| Formula | Symmetry | Method | Result |
|---|---|---|---|
| YbAgAuSi2 | I-4m2 | r2SCAN meta-GGA | states at the Fermi level per eV per atom of its element (Yb 5d) 0.30; states at the Fermi level per eV per atom of its element (Yb 4f) 0.95; states at the Fermi level per eV per atom of its element (Ag 4d) 0.062; states at the Fermi level per eV per atom of its element (Au 5d) 0.082; states at the Fermi level per eV per atom of its element (Si 3p) 0.25 |
| WNi5Pt6 | Immm | r2SCAN meta-GGA | states at the Fermi level per eV per atom of its element (W 5d) 0.37; states at the Fermi level per eV per atom of its element (Ni 3d) 0.87; states at the Fermi level per eV per atom of its element (Pt 5d) 0.44 |
| NbRu2Zn | Fm-3m | r2SCAN meta-GGA | states at the Fermi level per eV per atom of its element (Nb 4d) 0.44; states at the Fermi level per eV per atom of its element (Ru 4d) 1.12; states at the Fermi level per eV per atom of its element (Zn 3d) 0.034 |
| BaAu3Bi | C2/m | r²SCAN+rVV10 | states at the Fermi level per eV per atom of its element (Ba 5d) 0.29; states at the Fermi level per eV per atom of its element (Au 5d) 0.063; states at the Fermi level per eV per atom of its element (Bi 6s) 0.033; states at the Fermi level per eV per atom of its element (Bi 6p) 0.51 |
| Mn2AsO6 | P321 | r²SCAN+U | states at the Fermi level per eV per atom of its element (Mn 3d) 0.12; states at the Fermi level per eV per atom of its element (As 4s) 0.002; states at the Fermi level per eV per atom of its element (As 4p) 0.004; states at the Fermi level per eV per atom of its element (O 2p) 0.034 |
| Ca4Rh7Bi6 | Im-3m | r2SCAN meta-GGA | states at the Fermi level per eV per atom of its element (Ca 3d) 0.16; states at the Fermi level per eV per atom of its element (Rh 4d) 0.47; states at the Fermi level per eV per atom of its element (Bi 6s) 0.041; states at the Fermi level per eV per atom of its element (Bi 6p) 0.26 |
| ScRhGe | Pnma | r2SCAN meta-GGA | states at the Fermi level per eV per atom of its element (Sc 3d) 0.45; states at the Fermi level per eV per atom of its element (Rh 4d) 0.28; states at the Fermi level per eV per atom of its element (Ge 4s) 0.016; states at the Fermi level per eV per atom of its element (Ge 4p) 0.22 |
| NiPd2Cu | Fm-3m | r2SCAN meta-GGA | states at the Fermi level per eV per atom of its element (Ni 3d) 1.99; states at the Fermi level per eV per atom of its element (Pd 4d) 0.51; states at the Fermi level per eV per atom of its element (Cu 3d) 0.20 |
| ScMg2Au2 | Pmmn | r2SCAN meta-GGA | states at the Fermi level per eV per atom of its element (Sc 3d) 1.59; states at the Fermi level per eV per atom of its element (Au 5d) 0.067 |
| Pr3RuI3 | P21/m | r²SCAN+rVV10 | states at the Fermi level per eV per atom of its element (Pr 5d) 0.18; states at the Fermi level per eV per atom of its element (Ru 4d) 0.032; states at the Fermi level per eV per atom of its element (I 5p) 0.015 |
| DyPd2Si2 | I4/mmm | r2SCAN meta-GGA | states at the Fermi level per eV per atom of its element (Dy 5d) 0.57; states at the Fermi level per eV per atom of its element (Pd 4d) 0.31; states at the Fermi level per eV per atom of its element (Si 3p) 0.31 |
| Pd4Cu3Ag2 | C2/m | r2SCAN meta-GGA | states at the Fermi level per eV per atom of its element (Pd 4d) 0.54; states at the Fermi level per eV per atom of its element (Cu 3d) 0.15; states at the Fermi level per eV per atom of its element (Ag 4d) 0.073 |
| Cr5Ni5Rh2 | C2/m | r2SCAN meta-GGA | states at the Fermi level per eV per atom of its element (Cr 3d) 1.04; states at the Fermi level per eV per atom of its element (Ni 3d) 1.05; states at the Fermi level per eV per atom of its element (Rh 4d) 0.90 |
| TaMo6 | C2/m | r2SCAN meta-GGA | states at the Fermi level per eV per atom of its element (Ta 5d) 0.35; states at the Fermi level per eV per atom of its element (Mo 4d) 0.41 |
| MoPt9Zn2 | P4/mmm | r2SCAN meta-GGA | states at the Fermi level per eV per atom of its element (Mo 4d) 1.08; states at the Fermi level per eV per atom of its element (Pt 5d) 0.73; states at the Fermi level per eV per atom of its element (Zn 3d) 0.008 |
| Sr3TlBi2 | Immm | r²SCAN+rVV10 | states at the Fermi level per eV per atom of its element (Sr 4d) 0.074; states at the Fermi level per eV per atom of its element (Tl 6s) 0.039; states at the Fermi level per eV per atom of its element (Tl 6p) 0.32; states at the Fermi level per eV per atom of its element (Bi 6s) 0.003; states at the Fermi level per eV per atom of its element (Bi 6p) 0.076 |
| La5Ag2Bi | I4/mcm | r2SCAN meta-GGA | states at the Fermi level per eV per atom of its element (La 5d) 1.20; states at the Fermi level per eV per atom of its element (La 4f) 0.11; states at the Fermi level per eV per atom of its element (Ag 4d) 0.081; states at the Fermi level per eV per atom of its element (Bi 6s) 0.031; states at the Fermi level per eV per atom of its element (Bi 6p) 0.15 |
| PdAuBi2 | P-3m1 | r2SCAN meta-GGA | states at the Fermi level per eV per atom of its element (Pd 4d) 0.19; states at the Fermi level per eV per atom of its element (Au 5d) 0.11; states at the Fermi level per eV per atom of its element (Bi 6s) 0.033; states at the Fermi level per eV per atom of its element (Bi 6p) 0.52 |
| PdPt5Ga2 | Pbam | r2SCAN meta-GGA | states at the Fermi level per eV per atom of its element (Pd 4d) 0.79; states at the Fermi level per eV per atom of its element (Pt 5d) 0.88; states at the Fermi level per eV per atom of its element (Ga 4s) 0.21; states at the Fermi level per eV per atom of its element (Ga 4p) 0.14 |
| ScTaNb4 | P-1 | r2SCAN meta-GGA | states at the Fermi level per eV per atom of its element (Sc 3d) 0.88; states at the Fermi level per eV per atom of its element (Ta 5d) 1.01; states at the Fermi level per eV per atom of its element (Nb 4d) 1.03 |
| Ba2NiBiN | P4/mmm | r²SCAN+rVV10 | states at the Fermi level per eV per atom of its element (Ba 5d) 0.16; states at the Fermi level per eV per atom of its element (Ni 3d) 0.61; states at the Fermi level per eV per atom of its element (Bi 6s) 0.011; states at the Fermi level per eV per atom of its element (Bi 6p) 0.25; states at the Fermi level per eV per atom of its element (N 2p) 0.37 |
| Fe2Co | Cmmm | r2SCAN meta-GGA | states at the Fermi level per eV per atom of its element (Fe 3d) 0.28; states at the Fermi level per eV per atom of its element (Co 3d) 0.27 |
| V3Cr3B4 | Amm2 | r2SCAN meta-GGA | states at the Fermi level per eV per atom of its element (V 3d) 0.68; states at the Fermi level per eV per atom of its element (Cr 3d) 0.61; states at the Fermi level per eV per atom of its element (B 2p) 0.051 |
| NiPtSi2 | P4mm | r2SCAN meta-GGA | states at the Fermi level per eV per atom of its element (Ni 3d) 0.27; states at the Fermi level per eV per atom of its element (Pt 5d) 0.17; states at the Fermi level per eV per atom of its element (Si 3p) 0.17 |
| dhcp FeH | P63/mmc | r2SCAN meta-GGA | states at the Fermi level per eV per atom of its element (Fe 3d) 0.84; states at the Fermi level per eV per atom of its element (H 1s) 0.050 |
| Ag2MgTeS4 | Imma | r2SCAN meta-GGA | states at the Fermi level per eV per atom of its element (Ag 4d) 0.021; states at the Fermi level per eV per atom of its element (Te 5s) 0.023; states at the Fermi level per eV per atom of its element (Te 5p) 0.10; states at the Fermi level per eV per atom of its element (S 3p) 0.053 |
| Ni2BiS | I-42d | r2SCAN meta-GGA | states at the Fermi level per eV per atom of its element (Ni 3d) 0.28; states at the Fermi level per eV per atom of its element (Bi 6s) 0.016; states at the Fermi level per eV per atom of its element (Bi 6p) 0.43; states at the Fermi level per eV per atom of its element (S 3p) 0.11 |
| Pd5Cu5B2 | F-43m | r2SCAN meta-GGA | states at the Fermi level per eV per atom of its element (Pd 4d) 0.20; states at the Fermi level per eV per atom of its element (Cu 3d) 0.12; states at the Fermi level per eV per atom of its element (B 2p) 0.31 |
| V3Ir7 | C2/m | r2SCAN meta-GGA | states at the Fermi level per eV per atom of its element (V 3d) 1.11; states at the Fermi level per eV per atom of its element (Ir 5d) 0.44 |
| La3Se2S | I4/mmm | r²SCAN+rVV10 | states at the Fermi level per eV per atom of its element (La 5d) 0.86; states at the Fermi level per eV per atom of its element (La 4f) 0.22; states at the Fermi level per eV per atom of its element (Se 4p) 0.066; states at the Fermi level per eV per atom of its element (S 3p) 0.065 |
| LaCuAuSn2 | P4/nmm | r2SCAN meta-GGA | states at the Fermi level per eV per atom of its element (La 5d) 0.55; states at the Fermi level per eV per atom of its element (La 4f) 0.12; states at the Fermi level per eV per atom of its element (Cu 3d) 0.095; states at the Fermi level per eV per atom of its element (Au 5d) 0.11; states at the Fermi level per eV per atom of its element (Sn 5s) 0.043; states at the Fermi level per eV per atom of its element (Sn 5p) 0.37 |
| CrTeSe4 | P2/m | r²SCAN+rVV10 | states at the Fermi level per eV per atom of its element (Cr 3d) 0.20; states at the Fermi level per eV per atom of its element (Te 5s) 0.12; states at the Fermi level per eV per atom of its element (Te 5p) 0.029; states at the Fermi level per eV per atom of its element (Se 4p) 0.30 |